Calculated properties

When an orthorhombic LiFeN(100) slab (Pmn2_1, no. 31) (4.3-Å-thick slab) is calculated with DFT (PBEsol) (remark: doubtful: the gap is so narrow that the bands may be crossed or inverted), the theoretical energy gap is 0.05 eV.